Calculated properties

| formula | case | functional | remark | initial-state O 1s binding-energy shift (relative to its element's mean in the defect-free film) [eV] | initial-state O 1s binding-energy shift (relative to the same atom without the defect) [eV] |
|---|---|---|---|---|---|
| amorphous InGaZnO4 (cooled at 270 K/ps) | O atom (bonded to 3 In and 1 Ga; 2.80 Å from the defect) at an O vacancy holding two H (charge 0; as two H on metals; the missing O was bonded to 1 In, 1 Ga and 2 Zn; nearest metals Ga at 1.8 Å, Zn at 2.0 Å, In at 2.2 Å, Zn at 2.3 Å and In at 3.6 Å) | r²SCAN | not checked against measurements; a learned potential made the glass; with the core hole its sign may differ | 0.18 | -0.03 |